Simulation summary

CCaNa4S (space group P-6m2, hexagonal) was studied in SevenNet-l3i5 (machine-learned potential), where its formation energy equals 0.0 eV per atom.
Within PBE, Sr3Co3Cu5Cd4 (space group P63mc) is found to have a formation energy of 0.1 eV per atom.